First-principles data

Crystal  Functional  Remark  Log10 of the high-pressure rate constant in s⁻¹ (200 °C)  Log10 of the high-pressure rate constant in s⁻¹ (300 °C)  Log10 of the high-pressure rate constant in s⁻¹ (400 °C)
gas-phase reaction InH3 → InH + H2  transition-state theory on ωB97M-V//PBE0-D3(BJ)  not checked against measurements  -11.7  -7.2  -4.0
gas-phase reaction BH2Ph → BH + C6H6  transition-state theory on CCSD(T)//PBE0-D3(BJ)  not checked against measurements  -31.1  -23.2  -17.6
the gas-phase reaction TeH(NiPr2) → TeH(NHiPr) + propene  transition-state theory on PBE0-D3(BJ)  not checked against measurements  -14.7  -9.7  -6.2
gas-phase reaction Hf(nPr)4 → HfH(nPr)3 + propene  transition-state theory on PBE0-D3(BJ)  not checked against measurements; the saddle lies below the separated products  -0.7  1.7  3.4
gas-phase reaction BMe2(nPr) → BHMe2 + propene  transition-state theory on r²SCAN-D4//ωB97M-V  not checked against measurements; the saddle lies below the separated products  -1.7  0.8  2.5
gas-phase reaction TiCp2(OiPr)2 → TiCp2H(OiPr) + Me2CO  transition-state theory on ωB97M(2)//PBE0-D3(BJ)  not checked against measurements  -9.3  -5.4  -2.7
gas-phase reaction GeMe3(NEt2) → GeHMe3 + EtN=CHMe  transition-state theory on ωB97M(2)//PBE0-D3(BJ)  not checked against measurements  -22.0  -15.8  -11.4
gas-phase reaction PH2(NHtBu) → PH + tBuNH2  transition-state theory on ωB97M-V//PBE0-D3(BJ)  not checked against measurements; the products need a change of spin  -12.2  -7.8  -4.6
the gas-phase reaction SiH3(NiPr2) → SiH3(NHiPr) + propene  transition-state theory on CCSD(T)//PBE0-D3(BJ)  not checked against measurements  -18.6  -13.0  -9.1
gas-phase reaction BH2(OMe) → BH + MeOH  transition-state theory on CCSD(T)//PBE0-D3(BJ)  not checked against measurements; the saddle lies below the separated products  -36.7  -27.8  -21.5
gas-phase reaction Zr(iBu)Cl3 → ZrHCl3 + Me2C=CH2  transition-state theory on ωB97M-V//PBE0-D3(BJ)  not checked against measurements; the saddle lies below the separated products  2.0  4.0  5.4
the gas-phase reaction ZrEt4 → ZrHEt3 + C2H4  transition-state theory on r²SCAN-D4//ωB97M-V  not checked against measurements; the saddle lies below the separated products  -0.5  1.5  3.0
gas-phase reaction Zr(NMe2)3(NEtMe) → Zr(NHMe)(NMe2)3 + C2H4  transition-state theory on r²SCAN-D4//PBE0-D3(BJ)  not checked against measurements  -16.1  -10.9  -7.3
gas-phase reaction TaCl4(OEt) → TaCl4(OH) + C2H4  transition-state theory on CCSD(T)//PBE0-D3(BJ)  not checked against measurements  -8.3  -4.4  -1.6
gas-phase reaction SnCl3(NHiPr) → SnHCl3 + HN=CMe2  transition-state theory on r²SCAN-D4//PBE0-D3(BJ)  not checked against measurements  -8.1  -4.4  -1.7
the gas-phase reaction Lu(OEt)3 → LuH(OEt)2 + MeCHO  transition-state theory on ωB97M(2)//PBE0-D3(BJ)  not checked against measurements; the saddle lies below the separated products  -6.8  -2.3  0.8
gas-phase reaction ZrCl3(NHMe) → ZrHCl3 + HN=CH2  transition-state theory on r²SCAN-D4//PBE0-D3(BJ)  not checked against measurements; the saddle lies below the separated products  -9.6  -4.8  -1.7
gas-phase reaction ZnMe(OEt) → ZnHMe + MeCHO  transition-state theory on ωB97M(2)//PBE0-D3(BJ)  not checked against measurements  -3.3  -0.4  1.7
gas-phase reaction TaCl4(NHiPr) → TaCl4(NH2) + propene  transition-state theory on r²SCAN-D4//PBE0-D3(BJ)  not checked against measurements  -11.4  -6.9  -3.7
the gas-phase reaction SnCl3(NHtBu) → SnCl3(NH2) + Me2C=CH2  transition-state theory on r²SCAN-D4//PBE0-D3(BJ)  not checked against measurements  -12.3  -7.6  -4.4
gas-phase reaction ReO3(OiPr) → ReO3H + Me2CO  transition-state theory on r²SCAN-D4//PBE0-D3(BJ)  not checked against measurements  -9.6  -5.7  -2.9
the gas-phase reaction AlCl2(StBu) → AlCl2(SH) + Me2C=CH2  transition-state theory on r²SCAN-D4//PBE0-D3(BJ)  not checked against measurements  -5.0  -1.6  0.8
gas-phase reaction SbH2Br → SbH + HBr  transition-state theory on ωB97M(2)//PBE0-D3(BJ)  not checked against measurements; the products need a change of spin  -10.3  -6.0  -3.1
the gas-phase reaction BMe2Et → BHMe2 + C2H4  transition-state theory on CCSD(T)//ωB97M-V  not checked against measurements  -4.6  -1.6  0.5